Computed values

BaAg2S2 (Pnma, No. 62) by HSE06+D3 -> magnetic moment 0.0 μB/atom
Bi2FeScO6 (P21, No. 4) by r2SCAN, for one domain at 0 K -> size of the longitudinal piezoelectric coefficient d along c 0.0 pC/N
MgAl2Ta2O9 (Cc, No. 9) by r²SCAN -> bulk modulus 185 GPa
BiAlSe2 (R-3m, No. 166), (01-12) slab by r2SCAN+rVV10 -> work function 4.7 eV
La9Sc7O24 (P-1, No. 2) by r2SCAN, of the electrons alone, at long wavelengths -> birefringence 0.050, refractive index 2.144
Al4SiS8 (I-4m2) by r²SCAN -> formation energy -1.0 eV/atom
Rh6Sn5Bi (P-6) by phonons alone in r2SCAN, at 300 K -> mean free path of electrons at 300 K in r2SCAN 14.5 nm
Mn2CoNi4Cu (I4/mmm, No. 139) by r²SCAN -> formation energy -0.1 eV/atom
Fe5CoNi4 (P4/m) by r²SCAN -> theoretical band gap 0.0 eV
LiZnP (F-43m), temperature: 300 by Boltzmann equation in PET-MAD, on a structure that the potential relaxed and DFT didn't -> share of the lattice thermal conductivity that is tunnelling between modes at 300 K by the Boltzmann equation in a learned potential 1.30 %, share of the heat-carrying phonons' scattering that is by four-phonon collisions at 300 K by the Boltzmann equation in a learned potential 7.1 %, free path beyond which half of the heat is carried at 300 K by the Boltzmann equation in a learned potential 122.7 nm, lattice thermal conductivity along a at 300 K by the Boltzmann equation in a learned potential 9.67 W/(m K), lattice thermal conductivity along b at 300 K by the Boltzmann equation in a learned potential 9.67 W/(m K), lattice thermal conductivity along c at 300 K by the Boltzmann equation in a learned potential 9.67 W/(m K)
α-titanium nitride bromide, temperature: 300, bands: hse06, carriers: electrons, doping: 19 by strained cells' stresses (r2SCAN+rVV10) -> longitudinal modulus, as AMSET was given it 96 GPa
Be4SiAs2Se3 (I-4m2, No. 119), temperature: 300, mass of: Be, mass: 28.0 by Boltzmann equation in PET-MAD, on a structure that the potential relaxed and DFT didn't, with Be's mass set to 28 -> mean lattice thermal conductivity at 300 K by the Boltzmann equation in a learned potential, with one element's mass changed 47.26 W/(m K), lattice thermal conductivity in its best direction at 300 K by the Boltzmann equation in a learned potential, with one element's mass changed 54.11 W/(m K), lattice thermal conductivity in its worst direction at 300 K by the Boltzmann equation in a learned potential, with one element's mass changed 33.55 W/(m K), ratio of the best direction's lattice thermal conductivity to the worst's at 300 K by the Boltzmann equation in a learned potential, with one element's mass changed 1.61, mean lattice thermal conductivity with one isotope of each element at 300 K by the Boltzmann equation in a learned potential, with one element's mass changed 51.13 W/(m K), mean width of the phonons, as a share of their frequency, at 300 K by the Boltzmann equation in a learned potential, with one element's mass changed 0.37 %